Computed values

| formula | symmetry | method | bulk modulus K [GPa] | measured |
|---|---|---|---|---|
| monoclinic Sn4PS2Cl | C2, no. 5 | r2SCAN+rVV10 | 26 | - |
| tetragonal ReKO4 | I41/amd, no. 141 | r²SCAN | 22 | ReKO4 (I41/a): bulk modulus = 18 GPa |